HoCoSn (Pnma); DFT (r2SCAN) (remark: 4f moments left out); log moment slope with log volume: 1.21; hydrostatic bulk modulus: 78.0 GPa
TlPu2F7 (Cmmm); r²SCAN shifted to the HSE06 gap; onset of direct absorption at 1 per μm: 3.74 eV; calculated onset above band gap: 0.49 eV; onset of direct absorption at 10 per μm: 6.28 eV; direct absorption at 589 nm: 0.00 per μm; efficiency of an ideal solar cell 0.5 μm thick by direct absorption: 0.9 %